Simulation summary

Compound  Symmetry  Case  Theory  Remark  Result
BiCuO2  P21/m, No. 11  Ni-for-Cu substitution (NiCu)  DD-RSH-CAM  -  (0/+) thermodynamic transition level above the valence band edge 2.11 eV; (0/+) thermodynamic transition level below the conduction band edge 0.37 eV
Ge (germanium)  -  Sb-vacancy complex (VGe–SbGe)  r2SCAN  -  (2-/-) thermodynamic transition level above the valence band edge 0.23 eV; (3-/2-) thermodynamic transition level above the valence band edge 0.43 eV
Zn2SnSiN4  Pmn21, No. 31  H interstitial (H_i)  HSE06  -  (0/+) thermodynamic transition level above the valence band edge 2.52 eV; (0/+) thermodynamic transition level below the conduction band edge 0.03 eV
α-Al2O3  R-3c  As on Al's site  HSE06  -  (4-/2-) thermodynamic transition level above the valence band edge 7.57 eV; (4-/2-) thermodynamic transition level below the conduction band edge 0.53 eV
HfZrO4 (hafnium zirconate)  P21, No. 4  Hf self-interstitial (Hf_i)  r²SCAN with HSE06 band edges  further charges may be stable  (0/+) thermodynamic transition level above the valence band edge 4.20 eV; (0/+) thermodynamic transition level below the conduction band edge 1.51 eV
RhF3  R-3c  interstitial Li  HSE06  further charges may be stable  (0/+) thermodynamic transition level above the valence band edge 2.39 eV; (0/+) thermodynamic transition level below the conduction band edge 0.76 eV
luzonite-type In3GaAs4  P-43m, No. 215  H interstitial (H_i)  DD-RSH-CAM  -  (0/+) thermodynamic transition level above the valence band edge 0.66 eV; (0/+) thermodynamic transition level below the conduction band edge 0.00 eV
Mg4TiN4  P-1, No. 2  N monovacancy (VN), on the 2i (0.34, 0.32, 0.53) site  HSE06  -  (2+/3+) thermodynamic transition level above the valence band edge 0.38 eV; (2+/3+) thermodynamic transition level below the conduction band edge 2.40 eV; (+/2+) thermodynamic transition level above the valence band edge 1.17 eV; (+/2+) thermodynamic transition level below the conduction band edge 1.62 eV; (0/+) thermodynamic transition level above the valence band edge 2.61 eV; (0/+) thermodynamic transition level below the conduction band edge 0.18 eV
Hg3CdS4  I-42m, No. 121  Hg antisite on the Cd site (HgCd)  HSE06  -  (0/2+) thermodynamic transition level above the valence band edge 0.05 eV; (0/2+) thermodynamic transition level below the conduction band edge 0.77 eV
MgZnSe2  R3m, No. 160  Zn monovacancy (VZn)  r²SCAN+rVV10 with HSE06 band edges  -  (2-/-) thermodynamic transition level above the valence band edge 1.58 eV; (2-/-) thermodynamic transition level below the conduction band edge 1.18 eV
Cu2HfTe2Se  C2/m, No. 12  Cu monovacancy (VCu), on the 4i (0.29, 0, 0.58) site  HSE06  -  (-/0) thermodynamic transition level above the valence band edge 0.02 eV; (-/0) thermodynamic transition level below the conduction band edge 0.86 eV
cubic dimagnesium stannide  -  Sn self-interstitial (Sn_i)  r²SCAN with HSE06 band edges  further charges may be stable  (+/2+) thermodynamic transition level above the valence band edge 0.17 eV; (+/2+) thermodynamic transition level below the conduction band edge 0.03 eV; (0/+) thermodynamic transition level above the valence band edge 0.19 eV; (0/+) thermodynamic transition level below the conduction band edge 0.01 eV
GaAl3N4  Cm, No. 8  N monovacancy (VN), Wyck. 2a, frac. coords. 0.44 0 0.76  r²SCAN with HSE06 band edges  -  (2+/3+) thermodynamic transition level above the valence band edge 0.64 eV; (2+/3+) thermodynamic transition level below the conduction band edge 4.25 eV; (+/2+) thermodynamic transition level above the valence band edge 0.72 eV; (+/2+) thermodynamic transition level below the conduction band edge 4.17 eV; (0/+) thermodynamic transition level above the valence band edge 3.86 eV; (0/+) thermodynamic transition level below the conduction band edge 1.03 eV
InAlN2  Pmc21, No. 26  C-for-N substitution (CN), Wyck. 2a, frac. coords. 0 0.19 0.59  HSE06  further charges may be stable  (-/0) thermodynamic transition level above the valence band edge 1.06 eV; (-/0) thermodynamic transition level below the conduction band edge 1.45 eV
AgZn2GaO4  I-42m  Zn on Ga's site  r²SCAN with HSE06 band edges  -  (-/0) thermodynamic transition level above the valence band edge 1.05 eV; (-/0) thermodynamic transition level below the conduction band edge 0.59 eV
CaF2  Fm-3m  interstitial F next to interstitial H  HSE06  -  (0/+) thermodynamic transition level above the valence band edge 0.69 eV; (0/+) thermodynamic transition level below the conduction band edge 8.76 eV; (2-/0) thermodynamic transition level above the valence band edge 6.95 eV; (2-/0) thermodynamic transition level below the conduction band edge 2.50 eV